{"compound": "Y6ScTe8", "space_group": "Fm-3m", "method": "r²SCAN+rVV10", "DOS at EF [per eV per atom]": 0.46}
{"compound": "Sr3Rh4As4", "space_group": "I-43m", "method": "DFT-r2SCAN", "DOS at EF [per eV per atom]": 0.84}
{"compound": "Pd8GaTe2", "space_group": "C2/m", "method": "DFT-r2SCAN", "DOS at EF [per eV per atom]": 0.37}
{"compound": "BaCuAl", "space_group": "P213", "method": "DFT-r2SCAN", "DOS at EF [per eV per atom]": 0.23}